DFT results

Task: estimate the HSE06 with spin–orbit coupling result for electrons in the conduction band of Cu₂GeS₃ (Imm2).
Answer: Seebeck coefficient at 300 K (doping 1e+18 per cm³) -451 μV/K, Seebeck coefficient at 300 K (doping 1e+19 per cm³) -258 μV/K, Seebeck coefficient at 300 K (doping 1e+20 per cm³) -104 μV/K and Seebeck coefficient at 300 K (doping 1e+21 per cm³) -31 μV/K

Q: What does HSE06 with spin–orbit coupling give for electrons in the conduction band of kyawthuite (BiO₄Sb)?
A: The Seebeck coefficient at 300 K (doping 1e+18 per cm³) is -517 μV/K, the Seebeck coefficient at 300 K (doping 1e+19 per cm³) is -320 μV/K, the Seebeck coefficient at 300 K (doping 1e+20 per cm³) is -134 μV/K and the Seebeck coefficient at 300 K (doping 1e+21 per cm³) is -29 μV/K.